Computed values

crystal	system	theory	remark	bond length Br-Al (to the adsorbate) [Å]
2×1-reconstructed Si(100) slab with both atoms of every dimer singly Br-terminated	surface Br atom (bonded to Al of the adsorbate; 2.7 Å above the adsorbate-free surface's top heavy atom) beside reacted AlMe3 (split into C2H6AlBr (with Br from the slab, with no bond to the surface) and CH3 (on Si)), θ = 0.85 nm⁻²	r2SCAN+rVV10	other products may be lower	2.28